[WC] Sc₃UCo₆Ge₂ (scandium uranium cobalt germanide) in P3m1 (remark: doubtful: it includes the strain energy of another functional's geometry): mixing energy relative to U₂Co₃Ge and Sc₂Co₃Ge in the P63/mmc structure = 28.32 meV/atom